First-principles data

crystal	space group	method	result
Th2RuB10	Pbam	DFT-r2SCAN	L* 66; redness (a*) 4; CIE b* -2; C* (CIELAB color) 4
Mg-Nb-Ru compound MgNbRu2	P4/mmm	DFT-r2SCAN	principal component of the electric field gradient at the magnesium site 0.02 ×10²¹ V/m²; principal component of the electric field gradient at the niobium site -2.19 ×10²¹ V/m²; electric field gradient asymmetry η at the niobium nucleus 0.00; magnitude of CQ(Nb) 17.0 MHz; maximum niobium nuclear quadrupole resonance (NQR) frequency 2.83 MHz; principal component of the electric field gradient at the ruthenium site -5.65 ×10²¹ V/m²
ordered LaGa3.5Al0.5	P-4m2	DFT-r2SCAN	N_5d(EF) of La in states/(eV·La atom) 0.65; N_4f(EF) of La in states/(eV·La atom) 0.15; N_4s(EF) of Ga in states/(eV·Ga atom) 0.077; N_4p(EF) of Ga in states/(eV·Ga atom) 0.16; N_3p(EF) of Al in states/(eV·Al atom) 0.17
La2Ni3RhGe4	P-4m2	DFT-r2SCAN	average Bader volume per La atom 20.4 Å^3; average Bader volume per Ni atom 14.6 Å^3; average Bader volume per Rh atom 19.3 Å^3; average Bader volume per Ge atom 17.5 Å^3